Simulation summary

When CaLaON (space group R3m) is calculated with r2SCAN shifted to the HSE06 gap, the refractive index for 589 nm light polarised normal to the c axis is 2.44 and the RI at 589 nm (along c) is 2.30. When Zr8MnGa2 (space group Immm) is calculated with r²SCAN, the 4p-projected electron count per Ga site in the occupied bands is 2.5 and the occupied Ga 4p band centre relative to E_F is -2.28 eV. When IrPt2 (space group I4/mmm) is calculated with r²SCAN, the N_5d(E_F) of Ir in states/(eV·Ir atom) is 2.21 and the N_5d(E_F) of Pt in states/(eV·Pt atom) is 1.41. We ran r2SCAN+rVV10 shifted to the HSE06 gap on NaRaSb (space group P-62m) and found that its static refractive index n(0) is 2.95, its optical dielectric constant is 8.73, its n at 589 nm is 3.79, its optical birefringence (λ → ∞) is 0.033, its optical anisotropy Δn (589 nm) is 0.394 and its direct absorption onset at α = 1 μm⁻¹ is 1.32 eV. We ran r²SCAN on SrAg2In3 (space group C2/m) and found that its enthalpy of formation is -0.32 eV atom⁻¹. We ran HSE06 on Ba2MgAl2As4 (space group C2/m) and found that its theoretical E_g is 0.84 eV. We ran r2SCAN+rVV10 on SrBiS2F (space group P4/nmm) and found that its rate of change of the band gap with pressure is -26.4 meV/GPa, its theoretical hydrostatic deformation potential of the gap (dE_g/dlnV) is 1.52 eV, its theoretical hydrostatic deformation potential of the lowest direct gap (dE/d ln V) is 1.51 eV and its K is 57.6 GPa. We ran r²SCAN on K2Cl3F6 (space group P-1) and found that its mean atoms-in-molecules (AIM) basin volume for K is 19.5 Å³, its mean atoms-in-molecules (AIM) basin volume for Cl is 23.5 Å³ and its mean atoms-in-molecules (AIM) basin volume for F is 15.3 Å³. When Ca2SeS (space group R-3m) is calculated with r²SCAN, the 4p-projected electron count per Se site in the occupied bands is 5.4, the centre of gravity of the occupied Se 4p states with respect to the top of the valence band is -1.39 eV, the 3p-projected electron count per S site in the occupied bands is 5.4 and the centre of gravity of the occupied S 3p states with respect to the top of the valence band is -1.76 eV. We ran r²SCAN on Sc6Ni2Au (space group Immm) and found that its nearest-neighbour Ni–Ni distance is 2.31 Å, its distance between the nearest scandium and nickel atoms is 2.56 Å and its distance between the nearest scandium and gold atoms is 2.81 Å. When C15H12N2O4 (space group P-1) is calculated with r2SCAN+rVV10, the effective mass of holes at an angle of 19° to [110] is 14 m_0 and the effective mass of holes at an angle of 18° to [1−11] is 34 m_0. We ran r²SCAN on CrPt9In2 (space group P4/mmm) and found that its mean atoms-in-molecules (AIM) basin volume for Cr is 9.4 Å³, its mean atoms-in-molecules (AIM) basin volume for Pt is 17.1 Å³ and its mean atoms-in-molecules (AIM) basin volume for In is 12.7 Å³.